compound & symmetry & functional & incompressibility [GPa] \\
\hline
rhombohedral NdAl3(BO3)4 & - & r²SCAN & 201 \\
FeGaSbO6 & C2/c & r2SCAN+U & 184 \\
AsF$_5$ & P6$_3$/mmc & r2SCAN+rVV10 & 16 \\
C$_{12}$H$_{22}$CdCl$_2$N$_4$S$_2$ & P$\bar{1}$ & r2SCAN+rVV10 & 17 \\